First-principles data

Calculations on ordered Hf0.5Ti0.5Cl4 (space group P2) with PBE+D3(BJ) yield a shortest distance from Cl to its first shell of neighbours of 2.182 Å and a longest distance from Cl to its first shell of neighbours of 2.645 Å.
Calculations on ZrPtAs2Cl2 (space group P2/m) with r2SCAN+D3(BJ) yield a shortest distance from Cl to its first shell of neighbours of 2.483 Å and a longest distance from Cl to its first shell of neighbours of 2.564 Å.